Compound & Symmetry & System & experiment & Theory & Remark & Highest phonon wavenumber at q = 0 (without LO–TO splitting) [cm^-1] \\
\hline
rhombohedral B$_{4}$NP$_{2}$As & R3m, rhombohedral & - & - & PET-OMat-S (machine-learned potential) & without LO-TO splitting & 953 \\
rhombohedral C (carbon) & R-3m, rhombohedral & [1-100]–[0001] shear strain: +2.4% & unstrained C (diamond, Fd-3m): highest zone-centre phonon = 1332.3 cm⁻¹ (triply degenerate, only first-order mode, Raman) & rVV10 & doubtful: the k-mesh, or the interpolation on it, may be too coarse; without LO-TO splitting & 1564 \\
TaNiSi & F-43m & +1% biaxial strain in the (001) plane & - & HSE06 & without LO-TO splitting & 319 \\
orthorhombic MnNi$_{5}$ & Cmmm, orthorhombic & - & - & HSE06 & without LO-TO splitting & 277 \\
Rb6Au2IBr3 & C2 & - & - & PBEsol & without LO-TO splitting & 96 \\
Mg4InGaBi2N8 & Pm & - & - & PBEsol & without LO-TO splitting & 623 \\
Ba2WO5 & Pnma & +1.2% uniaxial strain along [100] & - & r²SCAN & without LO-TO splitting & 840 \\
orthorhombic TaW$_{2}$Mo & Immm, orthorhombic & - & - & HISS & without LO-TO splitting & 270 \\